First-principles data

crystal & functional & remark & result \\
\hline
Fm$\bar{3}$m PrN(100) deposited on I4$_1$/a CaMoO$_4$(001) & r2SCAN+rVV10 with HSE06 band edges & 4f levels left out & valence offset (film less substrate) 4.40 eV; conduction offset (film less substrate) 0.00 eV \\
I4/mmm Hf3Te2(001) on P63/mmc SrCuAs(10-10) & r2SCAN+rVV10 with HSE06 band edges & this method failed a lab check: a barrier's change between two metals on one substrate & electron barrier 0.71 eV; hole barrier -0.19 eV \\
crystalline Zr3TaN4 on amorphous Al2O3 with 2 O/nm² between them & r2SCAN & a learned potential made the glass; this method failed its lab check & effective work function 3.929 eV \\
P6/mmm SrPd$_5$(0001) on P6$_3$/mmc MoS$_2$(0001) & r2SCAN+rVV10 & - & shortest distance across 2.26 Å; interface dipole -0.94 eV \\
C2/m Ga$_4$GeO$_8$(001) deposited on F$\bar{4}$3m ScNiSb(110) & r2SCAN+rVV10 with HSE06 band edges & - & valence offset (film less substrate) -3.67 eV; conduction offset (film less substrate) 0.21 eV \\
Fm$\bar{3}$m Co$_2$FeAl(111) contact to P4$_2$/nmc HfO$_2$(101) & r2SCAN+rVV10 with HSE06 band edges & this method failed a lab check: a barrier's change between two metals on one substrate & electron barrier 2.45 eV; hole barrier 3.86 eV \\
In$_{0.0625}$Al$_{0.4375}$Ga$_{0.5}$P–AlP$_{0.5}$As$_{0.5}$ heterointerface, pseudomorphic on GaAs$_{0.25}$P$_{0.75}$(001) & HSE06 + spin-orbit coupling & - & electron barrier from the first layer into the second -0.239 eV; hole barrier from the first layer into the second -0.002 eV; calculated first layer's gap 2.184 eV; calculated second layer's gap 1.944 eV \\
MoTeSe on SnS2 & HSE06 with r2SCAN's spin-orbit shift & - & calculated lower sheet's gap 2.457 eV; calculated upper sheet's gap 1.592 eV \\
Pna21 CdP2(010) on P43212 ZnP2(001) & r2SCAN+rVV10 & - & work of separation 0.74 J/m²; shortest distance across 2.36 Å; interface dipole -0.05 eV \\
K(110) on TiN(001) & r2SCAN+rVV10 & - & work of separation 0.42 J/m²; work of adhesion (at most twice the metal's surface energy) 0.26 J/m²; contact angle 0 degrees; spacing 3.01 Å \\
P42/mnm IrO2(110) on R-3m BaGeF6(11-20) & r2SCAN+rVV10 & - & shortest distance across 2.16 Å; interface dipole 0.83 eV \\
Al$_{0.6875}$In$_{0.3125}$Sb–InAs heterointerface, pseudomorphic on InAs(001) & HSE06 + spin-orbit coupling & - & electron barrier from the first layer into the second -1.357 eV; hole barrier from the first layer into the second 0.473 eV; calculated first layer's gap 1.184 eV; calculated second layer's gap 0.300 eV \\